Calculated properties

With r2SCAN+U, we obtain for F6 K1 Na2 V1 (P21/c, No. 14) an electron effective mass in a direction tilted 3 degrees from the a axis of 29 mₑ.

Calculations on Bi1 Cl6 La1 (C2/m, No. 12) with r2SCAN+rVV10 yield an electron effective mass at 2° from [10−1] of 1.1 mₑ, an electron effective mass at 2° from [101] of 3.7 mₑ and a b-axis electron effective mass of 13 mₑ.

Calculations on YGaO3 (C2/c) with DFT-r2SCAN yield a stiffness matrix element C46 of 5.0 GPa.

Calculations on As6 F46 Nd2 Xe5 (C2/m, No. 12) with r2SCAN+rVV10 yield a Xe 5p electron count per atom (filled states) of 4.6, an occupied Xe 5p band center relative to the valence band maximum of -1.87 eV, a F 2p electron count per atom (filled states) of 5.5 and an occupied F 2p band center relative to the valence band maximum of -2.76 eV.

With DFT-r2SCAN, we obtain for Sc2 Sn3 Zn3 (Pmmm, No. 47) a V/N of 19.7 Å³/atom.

With DFT-r2SCAN, we obtain for Al2 La1 Ni1 (Cmcm, No. 63) a V/N of 19.8 Å³/atom.

Calculations on aragonite-type neodymium orthoborate with r2SCAN shifted to the HSE06 gap yield a refractive index na at 589 nm of 1.81, an index of refraction along b at a wavelength of 589 nm of 1.89 and a real part of the refractive index for E ∥ c at 589 nm of 1.89. Measurements on it find a refractive index of 1.903 (at 589 nm, greatest principal value).

With r2SCAN+U, we obtain for CaMg14NiO16 (P4/mmm) an energy above hull (E_hull) of 38 meV per atom and a ρ of 3.75 g/cm^3.

Calculations on Cu1 La1 Zn2 (Cmcm, No. 63) with DFT-r2SCAN (remark: metallic, and in good metals electrons carry most of the heat) yield a bulk-to-shear modulus ratio of 2.76, a longitudinal wave velocity of 3.87 km s⁻¹, a transverse sound velocity of 1.91 km s⁻¹, a mean sound velocity vm of 2.15 km s⁻¹, a Debye characteristic temperature of 240 K and a minimum lattice contribution to the thermal conductivity of 0.60 W/(m·K).

Calculations on Be1 Cl5 Rb3 (I4/mcm, No. 140) with DFT-r2SCAN yield a bandgap (r2SCAN, SOC not included) of 5.99 eV.

With DFT-r2SCAN, we obtain for Cr1 Se3 Tl1 Zn1 (P21/m, No. 11) a nearest-neighbour Zn–Se distance of 2.40 Å, a nearest-neighbour Cr–Se distance of 2.49 Å and a nearest-neighbour Tl–Se distance of 3.25 Å.

With r2SCAN+rVV10, we obtain for Sc5 Sn1 Te5 (C2/m, No. 12) a calculated energy gap of 0.00 eV.

With DFT-r2SCAN, we obtain for Cu5AgZn6 (Cmmm) a G of 33.5 GPa, a Young's modulus of 92.5 GPa, a Poisson's ratio ν of 0.38, a ρ of 8.71 g/cm^3, a bulk modulus under hydrostatic loading of 128 GPa and a universal elastic anisotropy index of 14.

With r2SCAN+rVV10, we obtain for sulfur (P3121, No. 152) a me* (∥ ab) of 2.7 mₑ and an electron m* (∥ c) of 0.76 mₑ.

With r2SCAN+rVV10, we obtain for Br6 Hg1 Ir1 (C2/m, No. 12) a resistivity–mean free path product along the worst axis of 807 ×10⁻¹⁶ Ω m².

With DFT-r2SCAN, we obtain for VCr3Ga2C2 (P3m1) a vanadium electric field gradient (Vzz) of 2.02 ×10²¹ V/m², a quadrupole asymmetry parameter for vanadium of 0.44, a magnitude of e²qQ/h at the V site of 2.54 MHz and a frequency of the uppermost V NQR line of 0.534 MHz.

With r2SCAN+rVV10, we obtain for Er1 Na3 Nd2 Te6 (C2/m, No. 12) an average Bader volume per Na atom of 10.1 Å^3, an average Bader volume per Nd atom of 21.2 Å^3, an average Bader volume per Er atom of 17.1 Å^3 and an average Bader volume per Te atom of 49.1 Å^3.

With DFT-r2SCAN, we obtain for Rb2CdPuO6 (Fm-3m) a density of states at the Fermi level with spin-orbit coupling of 0.35 per eV per atom.

With r2SCAN+U, we obtain for Fe1 O6 Rh1 Sr2 (Fm-3m, No. 225) an E_form of -2.11 eV/atom.

With DFT-r2SCAN, we obtain for Mn5Rh (Cmmm) an optical reflectivity R at 450 nm of 53 %, an optical reflectivity R at 550 nm of 54 %, an optical reflectivity R at 633 nm of 54 % and an optical reflectivity R at 650 nm of 54 %.

Calculations on RbBeP (Pnma) with r2SCAN+rVV10 yield an electron DOS effective mass of 3.4 mₑ, an effective density of states for electrons at T = 300 K of 1.6e+20 per cm³, an energy difference between the first and second conduction bands of 0.00 eV, a hole eff. mass of 0.54 mₑ, a hole DOS effective mass of 4.8 mₑ and an effective valence band density of states (300 K) of 2.6e+20 per cm³.

With DFT-HSE06, we obtain for Gd1 O8 Tl1 W2 (P-3m1, No. 164) a calculated energy gap of 5.71 eV.

With DFT-r2SCAN, we obtain for Ca1 H1 Na1 O4 Si1 (P21, No. 4) a CBM effective mass of 0.48 mₑ.

With DFT-r2SCAN, we obtain for Sc3 Zr8 (C2/m, No. 12) a V/N of 23.5 Å³/atom.